First-principles data

Crystal; Space group; Case; Method; Remark; Result
alpha-lithia; -; +3.6% isotropic strain within the (001) plane; SevenNet-l3i5 (machine-learned potential); -; "strain energy Es 13.11 meV/atom; mean biaxial stress (tension positive) 6.592 GPa"
Al₂AsSb; P-4m2, No. 115; -; SevenNet-l3i5 (machine-learned potential); -; lowest ω_opt(Γ) (< 0 if imaginary) 83.12 1/cm
ZnCdI₄; -; isolated sheet; SevenNet-l3i5+D3(BJ) (machine-learned potential); -; mean 2D Young's modulus 20.50 N/m
W₃TaSi₈; Pmmm, No. 47; +3% isotropic strain within the (001) plane; PBEsol; -; mean atomic volume 14.4 Å³/atom
AlSc₂N₃; C2/m, No. 12; -; PBE; doubtful; me* 0.31 m₀
ZrSn3S8; R-3m; +0.75% biaxial strain in the (0001) plane; PET-OMat-S+D3(BJ) (machine-learned potential); -; mean atomic volume 23.3 Å³/atom
Ti2TaVC4; C2/m; -4.5% biaxial strain in the (001) plane, other dimensions held; PBEsol; -; "density of states N(E) averaged over approximately EF ± 0.2 eV 0.328 states/eV per atom; mean biaxial stress (tension positive) -42.58 GPa"
GaBBi2; P3m1; -0.8% biaxial strain in the (0001) plane; PBE; -; relative change in the (0001) interplanar spacing 0.466 %